Within transition-state theory on rev-vdW-DF2//r²SCAN+rVV10, the reaction O-H* + Ru(PhEt)(Et-chd) → O-Ru(PhEt)(Et-chd·H)* (Ru(PhEt)(Et-chd) = (1-ethyl-1,4-cyclohexadiene)(ethylbenzene)ruthenium) on Cu$_2$O(100) with 5.6 bridging OH per 100 Å² (model for the native oxide on copper) (1.43 nm² cell, gas at 10 Pa) (remark: this method missed its lab check on sticking probabilities; a lower path may exist) is found to have a log10 of the back-reaction rate constant in s⁻¹ at 250 °C of 6.2.
The reaction C4H9S* + H2 → BuSH + H* at a full inhibitor layer of butanethiol (bound by BuSH → C4H9S* + ½ H2; 5.7 per nm²) on bare Ru(0001) surface (1.57 nm² cell, gas at 10 Pa) was studied in transition-state theory on r²SCAN+rVV10 (remark: this method missed its lab check on layers' densities and losses; a higher saddle may lie on the way; a lower path may exist; the saddle may be that of another motion), where its log10 of the back-reaction rate constant in s⁻¹ at 250 °C equals 11.6 and its log10 of the reactive sticking coefficient at 250 °C equals -11.4.